First-principles data

Compound, Symmetry, Case, Method, Remark, Result
gas-phase electron-impact dissociative ionization RhBr4 + e⁻ → Br⁺ + RhBr3 + 2e⁻, -, -, ωB97M-V//ωB97X-D3(BJ), not checked against measurements; a ground state's spin is unsure, thermochemical threshold at 0 K 13.09 eV
amorphous Si3N4, -, "one He atom, at one cell's lowest site, centred 2.7 Å from the nearest atom of the undisturbed glass, closest contact He to N 2.72 Å", r²SCAN on r²SCAN+rVV10 geometries, not checked against measurements; a learned potential made the glass, "solution energy (relative to the free gas, negative if bound) 0.14 eV"
interstitial hydrogen in amorphous InGaZnO4 quenched at 3 K/ps, -, mean over sites, HSE06 (relaxed in HSE06), "a learned potential made the glass; not checked against measurements; some of its traps are shallow in r2SCAN, and may ionise in a larger cell", relative energy of OH beside two trapped electrons with respect to the hydride (q = -1) -0.30 eV
an adlayer of atomic H on N-terminated ε-TaN(10-11), -, 1.12 nm² cell, rev-vdW-DF2, not checked against measurements, "average formation energy per adsorbate at a coverage of 23.2 nm⁻², relative to gas-phase H2 -0.35 eV"
pristine Cu(111), -, "tetrakis(tert-butoxo)hafnium adsorbed on a full inhibitor layer of acetic acid (bound by AcOH → C2H3O2* + ½ H2; 6.7 per nm²), less one molecule per cell,, 1.48 nm² cell", r²SCAN+rVV10, not checked against measurements, molecular ΔE_ads (negative for binding) -0.83 eV
gas-phase dissociation MeCH=NH⁺ → HCNH + CH3⁺, -, parent molecule: ethanimine, ωB97M-V//ωB97X-D3(BJ), not checked against measurements, energy of dissociation at 0 K 4.19 eV
a-Al2O3 with a surface OH coverage of 7.2 per nm², -, "reaction O-H* + MoOF4 → O-MoOF3* + HF at a full inhibitor layer of bis(dimethylamino)dimethylsilane (bound by SiMe2(NMe2)2 + H* → SiC4H12N* + C2H7N; 1.8 per nm²), 1.11 nm² cell", HSE06-D3(BJ)//r²SCAN+rVV10, not checked against measurements; a higher saddle may lie on the way; one patch of a glass that a learned potential made; the slab has a lower form, "energy of the transition state with respect to the separated reactants -0.84 eV; activation barrier from the adsorbed state 0.54 eV; change in transition-state energy on inhibition, inhibited minus uninhibited, most favourable site on each surface 0.48 eV"
m-ZrO2(-111) hydroxylated with 4.5 bridging OH nm⁻², -, "reaction O-H* + MoCl5 → O-MoCl4* + HCl, 1.33 nm² cell, gas at 10 Pa", transition-state theory on rev-vdW-DF2//r²SCAN+rVV10, not checked against measurements; with estimated vibrations, k_B T² d ln k_des/dT for the gaseous product at 250 °C 0.43 eV; log10 k in s⁻¹ for the product desorption step at 250 °C 11.5
gas-phase ion-pair formation e⁻ + Si(nPr)Cl → SiCl⁻ + nPr⁺ (rearranged) + e⁻, -, -, CCSD(T)//ωB97X-D3(BJ), not checked against measurements, thermochemical threshold at 0 K 9.03 eV
gaseous GeH3(OMe), -, -, PBE0-D3(BJ), -, total dipole moment 1.16 D; ε_HOMO -7.77 eV; calculated H-L gap 7.54 eV; zero-point vibrational energy 170.7 kJ mol⁻¹; S°(298 K) 308 J/(mol K); harmonic wavenumber of the most intense infrared absorption 2130 cm-1
crystalline InGaZnO4 (R3m) containing 7.7×10²⁰ cm⁻³ of substitutional Si on 6.25% of the In positions, -, "crystal with Ga and Zn in separate layers, periodic array of neutral dopants, at the undoped r2SCAN lattice, no spin-orbit coupling", DFT (r2SCAN), the same calculation in HSE06 missed its lab check, "electron optical mass parallel to c for the rigid-band host at equal carrier concentration 0.395 m_0; conductivity effective mass perpendicular to c (pristine host, rigid-band model, same electron density) 0.389 m_0"
4H-silicon carbide, -, "Te_C defect, 4H polytype, quasi-cubic (k) C site, charge +2, no free-carrier scattering, 1e20 defects/cm³", r²SCAN + T-matrix and Boltzmann transport, this method missed its lab check on dopants that give free carriers, "average phonon-defect relaxation rate 1/τ at 2 THz, mass mismatch only 1.6 ns⁻¹; average phonon-defect relaxation rate 1/τ at 3 THz, mass mismatch only 14 ns⁻¹; average phonon-defect relaxation rate 1/τ at 4 THz, mass mismatch only 110 ns⁻¹; average phonon-defect relaxation rate 1/τ at 6 THz, mass mismatch only 280 ns⁻¹; average phonon-defect relaxation rate 1/τ at 8 THz, mass mismatch only 76 ns⁻¹; average phonon-defect relaxation rate 1/τ at 12 THz, mass mismatch only 77 ns⁻¹"
MnCl2 (bulk), R-3m, etch reaction MnCl2(s) + 2 CH4(g) → Mn(CH3)2(g) + 2 HCl(g), rev-vdW-DF2//r²SCAN+rVV10, only r2SCAN+rVV10 has a lab check's verdict, ΔE_rxn per atom removed (overall reaction) 6.22 eV
polar orthorhombic Hf0.5Zr0.5O2 containing Sn on 6.25% of cation sites and uncompensated V_O on 1.56% of O sites, -, "stress-free, one quasi-random Hf15Zr15Sn2O63 cell, lowest unconstrained path found for polarization reversal in 32 formula units", HSE06 on r²SCAN+rVV10 geometries, the saddle is unconfirmed, calculated bandgap (at the transition state) 4.36 eV
amorphous In-Zn oxide (In:Zn = 1:1), -, "In atom (bonded to 6 O; 3.50 Å from the defect) at an O vacancy (charge +2; the missing O was bonded to 3 In and 1 Zn; nearest metals In at 2.1 Å, Zn at 2.5 Å, In at 2.6 Å, In at 2.6 Å and In at 3.5 Å)", LAK on r²SCAN geometries, "such values missed their lab check, which had only other elements; a learned potential made the glass; includes a lasting rearrangement of the glass", ¹¹⁵In quadrupolar coupling constant C_Q -210 MHz
gaseous AlH2(iPr), -, -, PBE0-D3(BJ), -, "Al-H bond distance, center to ligand 1.591 angstrom; Al-C bond distance, center to ligand 1.967 angstrom; IAO atomic charge at the Al center 0.82 e; Q_Bader of the central Al 2.23 e"
Ti2AlC MAX phase, P63/mmc, "(10-10) top surface, current along [-12-10], single crystal with fully diffuse surfaces", r²SCAN + a Boltzmann size-effect model, not checked against measurements; its bulk resistivity comes from a calculation that missed its lab check, resistivity at 295 K for a film thickness of 5 nm 23.6 μΩ cm; resistivity at 295 K for a film thickness of 10 nm 15.9 μΩ cm; resistivity at 295 K for a film thickness of 20 nm 11.9 μΩ cm
hydrogenated amorphous silicon carbide (SiC:H) with 42% H (modelled as Si40C44H60), -, "reaction Si-C + NH3 → Si-NH2 + H-C of one molecule with one Si-C bond, at one 1.91 Å bond picked for a low transition state and for a low product, with the attacked Si bonded to 1 H and 3 C, and the leaving C to 1 H and 3 Si at angles of 101°, 103° and 131° to the bond", rev-vdW-DF2 on r²SCAN+rVV10 geometries, the same calculation in r2SCAN+rVV10 missed its lab check on reaction energies; the glass is a bond-switching model, overall reaction energy from the free gas molecule and guest-free glass to the product (negative if downhill) -0.97 eV
"m-Hf0.5Zr0.5O2 (001) slab in vacuum (P21/c, 6 cation layers)", -, "Hf and Zr in alternate planes, bare", r²SCAN+rVV10, not checked against measurements, "average net cation charge from Bader analysis in cation layer 1, counted from the termination with the higher vacuum level 2.60 e; average net cation charge from Bader analysis in cation layer 2, counted from the termination with the higher vacuum level 2.66 e; average net cation charge from Bader analysis in cation layer 3, counted from the termination with the higher vacuum level 2.66 e; average net cation charge from Bader analysis in cation layer 4, counted from the termination with the higher vacuum level 2.66 e; average net cation charge from Bader analysis in cation layer 5, counted from the termination with the higher vacuum level 2.66 e; average net cation charge from Bader analysis in cation layer 6, counted from the termination with the higher vacuum level 2.59 e"
gaseous Ru(OMe)2⁻, -, anion of: dimethoxoruthenium, ωB97M-V//ωB97X-D3(BJ), -, ground-state spin multiplicity (2S + 1) 4
CO2 on Al/Ni-terminated NiAl(110) with 8.5 preadsorbed CO per nm², -, 0.94 nm² cell, rev-vdW-DF2, -, total net Bader charge summed over the adsorbate atoms -0.01 e; change in work function due to adsorption -0.02 eV; wavenumber of the stiffest harmonic adsorbate mode 2353 cm-1
"polar orthorhombic (Pca21) HfO2 with Ce on 6.25% of the cation sites, with the dopants filling adjacent cation planes in turn, normal to the polar phase's b axis", -, "stress-free, Hf30Ce2O64 cell, single domain, axis 1 the long one and 3 along the polarization as counted from fluorite", DFT (LDA), not checked against measurements, "piezoelectric coefficient d33 -3.3 pm/V; piezoelectric coefficient d31 -1.2 pm/V; piezoelectric coefficient d32 -1.8 pm/V; piezoelectric coefficient d15 -1.3 pm/V; piezoelectric coefficient d24 7.6 pm/V; effective thin-film piezoelectric constant d33,f, clamped in plane, along c -4.33 pm/V"
Y in place of Hf at the 180° domain wall on (100) in polar orthorhombic (Pca21) Hf0.5Zr0.5O2, -, "with the tetragonal pattern kept and the polar layers in register, cations ordered in planes that alternate along c, charge -1, defect at (0, 0, 0) of the non-polar parent's cell, one defect per 51 Å² of wall, wall moving with oxygen staying in its cation tetrahedron", r²SCAN+rVV10, "not checked against measurements; the fixed cell favours places midway through a step; depends on the cell's width; uncorrected for its images' field, which can attract the wall", "easier-direction activation barrier for a domain-wall step across the defect 0.058 eV; E_a for the wall step through the defect, harder direction 0.060 eV; overall DW propagation barrier across the defect site (easier direction) 0.341 eV; ΔE_barrier for the DW to pass the defect, overall, harder direction 0.375 eV"
amorphous WO3 with 4.1 OH per nm² (a model of tungsten's native oxide), -, "reaction [C4H10O3P]* + Ru(tmm)(CO)3 → [C4H10O3P]Ru(tmm)(CO)2* + CO (Ru(tmm)(CO)3 = tricarbonyl(trimethylenemethane)ruthenium) at a full inhibitor layer of butylphosphonic acid (bound by BuPO3H2 + OH* → PC4H10O3* + H2O; 1.4 per nm²), 1.46 nm² cell", rev-vdW-DF2//r²SCAN+rVV10, "not checked against measurements; may be too low, as electrons probably enter the slab's coarsely sampled conduction band; one patch of a glass that a learned potential made", "reaction energy with the products still adsorbed, referenced to the separated reactants 1.07 eV"
Sr-site-substituted SrTiO3 in the perovskite structure (6 Ca per 8 f.u.), -, "one quasi-random cell, stress-free, space group P42mc, pseudocubic axes a ≤ b ≤ c, single domain at 0 K and fixed strain", DFT (LDA), "the same calculation in r2SCAN+rVV10 missed its lab check; the perovskite cell's tilts and polarity may come from its cation order; the cell is polar, so this may be a frozen ferroelectric's response; omits the quantum motion that keeps real SrTiO3 non-polar", large-signal permittivity along b over ±1 MV/cm 124; b-axis polarization induced by an electric field of 1 MV/cm 10.85 μC/cm²; energy stored per unit volume in a 1 MV/cm field parallel to b 5.14 J/cm³
gas-phase electron-impact dissociative ionization CoHF + e⁻ → H⁺ + CoF + 2e⁻, -, -, PBE0-D3(BJ)//ωB97X-D3(BJ), not checked against measurements; a ground state's spin is unsure, thermochemical threshold at 0 K 16.53 eV
rutile TiO2 with 1 Al for Ti and 1 F for O in 8 formula units, -, "lowest arrangement found, (110) film clamped to the lattice of SnO2, space group P1, the ideal rutile cell's axes a ≤ b", DFT (LDA), "not checked against measurements; the cell is polar, so this may be a frozen ferroelectric's response; undoped rutile TiO2 comes out much too soft; includes local shifts around the defects", polarization estimated from nominal ionic charges 21.2 μC/cm²
"Si0.5Ge0.5(100)-(2×1), with one H on each dimer atom, after adsorbing 1.6 HF per nm²", -, "reaction HF(g) → HF(surface, split or whole), 1.23 nm² cell", HSE06//r²SCAN+rVV10, "r2SCAN+rVV10 missed its lab check on metals; a rebuilt layer, which a real surface needn't reach; one random arrangement of the alloy", mean energy of reaction for building up this coverage from zero -1.04 eV; average ΔE of reaction over the coverage range from 0.8 per nm² to the present coverage -1.18 eV
PO adsorbed on Mo(110), -, -, optB88-vdW//rev-vdW-DF2, the same calculation in rev-vdW-DF2 missed its lab check, "formation energy E_f with respect to gaseous H2O, PH3 and H2 -2.51 eV"
"fluorinated wurtzite ZnO(10-10), with 11.9 F per nm²", -, "ligand transfer F* + Zn(C2H5)2 → C2H5* + ZnF(C2H5), which hands C2H5 to a top Zn atom (originally bonded to 4 F and 1 O), 1.34 nm² cell", r²SCAN+rVV10, "not checked against measurements; its electronic state is in doubt; the surface is metastable, as it has a lower form", E_ads before reaction (negative = bound) -0.76 eV
rutile TiO2, P42/mnm, "Ga on Ti's site, charge +1, spin 1, about Cs symmetry, nucleus: Ti with 6 O at 1.84 to 2.13 Å, 2.13 Å from the atom with the most spin, mean of 2 alike", r²SCAN on HSE06 geometries, -, C_Q(⁴⁷Ti) -13.8 MHz; net spin within the atom's Voronoi cell -0.024 electrons
"Mo2N(001) slab (β phase, Mo/N termination) with MoOCl4 adsorbed", -, -, rev-vdW-DF2, "some starts fell apart, so it may be short-lived", "minimum Mo-Mo bond length between adsorbate and surface 2.87 angstrom; shortest Cl-Mo distance (adsorbate Cl, surface Mo) 2.42 angstrom; shortest O-Mo distance (adsorbate O, surface Mo) 2.00 angstrom; longest Mo-Cl bond length in the adsorbate 2.58 angstrom; d(Mo–O) in the adsorbate 1.81 angstrom"